Calculated properties

With HSE, we obtain for the (010) surface of monoclinic Fe1 Rh1 S4 (P21/c, #14) (8.2 Å thick film) a mean density of states in a window of roughly ±0.2 eV centred on E_F of 0.266 states/eV per atom. Calculations on the (11-20) surface of trigonal Fe5 Ge1 (P-3m1, #164) (4.0 Å thick film) with SOGGA yield a mean density of states in a window of roughly ±0.2 eV centred on E_F of 1.130 states/eV per atom, a spin polarisation of the electronic states near the Fermi level of -47.46 % and a maximum atom-resolved spin moment of 2.522 μ_B. Calculations on Zr2CoNi (P21/m) with GGA-PBEsol yield a mean density of states in a window of roughly ±0.2 eV centred on E_F of 0.838 states/eV per atom. Calculations on the (11-20) surface of rhombohedral Ba2 Pt1 (R-3m, #166) (11.3 Å thick film) with r2SCAN+SOC yield a mean density of states in a window of roughly ±0.2 eV centred on E_F of 0.654 states/eV per atom. Calculations on a (010) surface slab of Ga4 Pd1 Pt1 Sc2 (≈8-Å-thick layer, indices in the ordered crystal's lattice basis) with vdW-DF-C09 yield a mean density of states in a window of roughly ±0.2 eV centred on E_F of 0.523 states/eV per atom. Calculations on the (101) surface of RuNi8 (I4/mmm) (12.7 Å film) with GGA-PBEsol yield a mean density of states in a window of roughly ±0.2 eV centred on E_F of 1.607 states/eV per atom, a spin polarisation of the electronic states near the Fermi level of -34.22 % and a maximum atom-resolved spin moment of 1.032 μ_B. With HSE, we obtain for monoclinic Nb3 Ta1 Ti1 (C2/m, #12) a mean density of states in a window of roughly ±0.2 eV centred on E_F of 1.129 states/eV per atom. Calculations on TaNb2 (Cmmm) with r²SCAN yield a mean density of states in a window of roughly ±0.2 eV centred on E_F of 1.401 states/eV per atom. With r²SCAN, we obtain for orthorhombic Au3 Mg2 Sn1 Sr3 (Amm2, #38) (remark: doubtful) a mean density of states in a window of roughly ±0.2 eV centred on E_F of 0.557 states/eV per atom. Calculations on the (010) surface of monoclinic La3 Ru1 Sn1 (P21/m, #11) (10.9 Å thick film) with vdW-DF-C09 yield a mean density of states in a window of roughly ±0.2 eV centred on E_F of 0.834 states/eV per atom. With r²SCAN, we obtain for orthorhombic Ir1 La2 Mg4 Rh1 (Amm2, #38) a mean density of states in a window of roughly ±0.2 eV centred on E_F of 0.655 states/eV per atom. With rVV10, we obtain for a sheet of NbMo2SSe5 (Cm) (2 layers) a mean density of states in a window of roughly ±0.2 eV centred on E_F of 0.434 states/eV per atom. With r²SCAN, we obtain for the (001) surface of K2NiF4-type potassium tetrafluorocobaltate(II) (6.5 Å thick film) a mean density of states in a window of roughly ±0.2 eV centred on E_F of 0.579 states/eV per atom, a spin polarisation of the electronic states near the Fermi level of -100 % and a maximum atom-resolved spin moment of 2.742 μ_B. Calculations on a freestanding sheet of monoclinic S4 Sn1 Ta1 (C2/m, #12) (N = 5 layers) with rVV10 yield a mean density of states in a window of roughly ±0.2 eV centred on E_F of 0.407 states/eV per atom. With HSE12s, we obtain for monoclinic Fe3 Ni1 Pt2 (C2/m, #12) a mean density of states in a window of roughly ±0.2 eV centred on E_F of 0.308 states/eV per atom, a spin polarisation of the electronic states near the Fermi level of -30.02 % and a maximum atom-resolved spin moment of 3.561 μ_B. Calculations on the (001) surface of cubic Ga2 N1 Ti3 (P4132, #213) (8.5 Å thick film) with r2SCAN+rVV10 yield a mean density of states in a window of roughly ±0.2 eV centred on E_F of 0.642 states/eV per atom.